Calculations on CsTmMnTe₃ (Cmcm, orthorhombic) with r²SCAN+rVV10 yield a mean Bader basin volume (Cs) of 39.0 Å³, a mean Bader basin volume (Tm) of 16.4 Å³, a mean Bader basin volume (Mn) of 15.8 Å³ and a mean Bader basin volume (Te) of 47.0 Å³.

With r²SCAN+rVV10, we obtain for C22H34MnN6O12 (P-1) a mean Bader basin volume (N) of 12.7 Å³, a mean Bader basin volume (H) of 4.5 Å³, a mean Bader basin volume (Mn) of 10.2 Å³, a mean Bader basin volume (C) of 8.5 Å³ and a mean Bader basin volume (O) of 17.5 Å³.